Computed values

DFT (r2SCAN) predicts that the recoil ejection of GeCl2 from the surface of bare p(2×2) buckled-dimer (100) surface of germanium modified by adding 12.5 chlorine atoms per square nanometer (whole GeCl2 group kicked along the outward surface normal, 2 Ge–Ge bonds to the surface, group's Ge atom 1.46 Å below the topmost atom, 1.28 nm² cell, 0 K) has a mean Ge-Ge anchoring bond length, pre-kick of 2.51 Å, a mean internal Ge-Cl bond length of the group before the kick of 2.15 Å and an initial net Bader charge of the group of 0.03 e.